Simulation summary

missing O atom with F added, near the boundary of amorphous La2O3 on amorphous SiO2, 0.5 Å deep in a-La2O3, measured from interface 1 by hybrid DFT (HSE06) (remark: one site in one model; includes a wider rearrangement of the stack; this method missed its lab check) → +1/-1 CTL referenced to the VBM of amorphous La2O3 3.43 eV